First-principles data

With PBEsol on HSE06 geometries, we obtain for interstitial H (charge +1; 3.8 Å into the amorphous SiO2 from the interface at the Si face (0001) of 4H-SiC; nearest its centre are H at 0.0 Å, O at 1.0 Å and H at 2.0 Å) in a stack of SiO2 on the (0001) and (000-1) surfaces of 4H-SiC (remark: atoms' shifts narrowly missed their lab check; one small model of the interface; a bond of the stack has broken) an initial-state O 1s binding-energy shift caused by the defect (one atom 3.5 Å from the defect's centre, the lower in value of 2 sorts there) of 0.59 eV and an initial-state O 1s binding-energy shift caused by the defect (one atom 3.5 Å from the defect's centre, the higher in value of 2 sorts there) of 0.78 eV.